Crystal; Space group; System; Theory; Electron effective mass [mₑ]
ClO8Pb2Se2V; P21, no. 4; at 6 GPa; r²SCAN; 1.84